First-principles data

ordered AlP0.4Sb0.6 (Imm2, #44) by DFT (PBEsol) => electron effective mass 0.35 mₑ
In4MnMgSe3S5 (Cm, #8) by DFT (PBEsol) => average DOS within approximately ±0.4 eV of the Fermi level 0.118 states/eV per atom, spin polarization around the Fermi energy 70.26 %, largest single-site spin moment (m_max) 4.109 Bohr magnetons, ΔE_mix vs. R3m MgMnIn4S8 and R3m MgMnIn4Se8 11.99 meV atom⁻¹
CoIr3La2Si4 (P-4m2, #115) by hybrid DFT (HSE06) => average DOS within approximately ±0.4 eV of the Fermi level 0.269 states/eV per atom
Zn4Ag8Ca (C2/m, #12) by hybrid DFT (HSE06) => average DOS within approximately ±0.4 eV of the Fermi level 0.299 states/eV per atom
NiTa3S6 (P6322, #182), neutral vacancy on the tantalum sublattice (site 1 of 2), 40-atom cell, from the pure elements by DFT (r2SCAN) => formation enthalpy 4.43 eV
2H-AlCuO2, lithium substitutional on copper, 1 in 8 by r2SCAN+D3(BJ)-ATM => substitutional energy -1.86 eV
Sn3Si4Ge7 (Imm2, #44), neutral silicon antisite on the tin site (site 1 of 3), 28-atom cell, from the pure elements by DFT (PBEsol) => formation enthalpy -0.11 eV
CdSiSbAs (I212121, #24) by DFT (PBEsol) => bulk modulus K 58 GPa
Sr2CrN3 (P-1), (001) surface, 18.1 Å film by DFT (r2SCAN) => calculated minimum direct energy gap 1.154 eV
InGa3Sb4Se4Te8 (Pm) by PET-OMAD-S (machine-learned potential) (remark: doubtful: it includes the strain energy of another functional's geometry) => formation energy from the elements -0.20 eV/atom
SnTi3 (Pm-3m, #221), rhodium substitutional on titanium, 1 in 24 by PET-OMat-S (machine-learned potential) => substitutional energy -0.72 eV
MoHf2Si2 (P4/mbm, #127) by DFT (PBEsol) => average DOS within approximately ±0.4 eV of the Fermi level 0.359 states/eV per atom, Voigt–Reuss–Hill shear modulus 120.4 GPa, polycrystalline Young's modulus (Hill) 296.6 GPa, single-crystal elastic constant C11 338.4 GPa, single-crystal elastic constant C12 130.3 GPa, single-crystal elastic constant C13 113.9 GPa
SnNi5 (100) (Cmmm, #65), 3.7 Å film by PBEsol+SOC => average DOS within approximately ±0.2 eV of the Fermi level 1.564 states/eV per atom, largest single-site spin moment (m_max) 0.491 Bohr magnetons, max. abs. orbital moment on a single atom 0.057 Bohr magnetons
ZrAg5 (P4/mmm), Cd substituting for Ag (site 3 of 3), 1 in 20 by rMS-RPBEl => average DOS within approximately ±0.4 eV of the Fermi level 0.496 states/eV per atom
Cu6Au5Mn (001) (Immm, #71), 11.8 Å film by DFT (PBEsol) => work function 4.86 eV
CuAg5As2S8 (C2) by rMS-RPBEl (remark: doubtful: it includes the strain energy of another functional's geometry) => ΔE_mix vs. I-42m Cu3AsS4 and I-42m Ag3AsS4 3.576 meV atom⁻¹